| Crystal | Space group | Case | Functional | Cleavage energy Ecl [J m-2] |
|---|---|---|---|---|
| Ge4Se3Te | P21/m | sheet, 2 layers | DFT (LDA) | 0.41 |
| CaFAt | P4/nmm, #129 | two-dimensional (2D) nanosheet, 3 monolayers | HSE06+D3 | 0.18 |
| CrSb3S8 | R-3m, #166 | two-dimensional (2D) nanosheet, 1-layer slab | vdW-DF-C09 | 0.39 |
| SbSe2 | R-3m, #166 | two-dimensional (2D) nanosheet, 2 monolayers | DFT (LDA) | 0.30 |
| m-GaTe | - | two-dimensional (2D) nanosheet, 1-layer slab | r²SCAN+D3(BJ) | 0.26 |
| CrPd2O6 (chromium palladium oxide) | C2/m, #12 | two-dimensional (2D) nanosheet, 1-layer slab | rVV10 | 0.44 |
| In2Ga2SSe3 | Pm, #6 | two-dimensional (2D) nanosheet, 1-layer slab | HSE06+D3 | 0.19 |
| ZrSnSe4 (zirconium tin selenide) | P2/c, #13 | two-dimensional (2D) nanosheet, 2 monolayers | HSE06+D3 | 0.23 |
| GeP | R3m | sheet, 3 layers | r²SCAN+D3(BJ) | 0.32 |
| ZrS3 | P21/m | sheet, 2 layers | DFT (LDA) | 0.25 |
| Hf2ZrSe4Te2 | Cm, #8 | two-dimensional (2D) nanosheet, 2 monolayers | r²SCAN+D3(BJ) | 0.34 |
| ScInTe3 | Cmc21 | sheet, 2 layers | rVV10 | 0.35 |